Simulation summary

Sr₂C₇O₃Cl₂ [Amm2]
functional: r²SCAN+rVV10
magnetic moment per atom: 0.00 μB per atom

BaRh2Pb [R-3m]
functional: r²SCAN
formation energy per atom: -0.31 eV atom⁻¹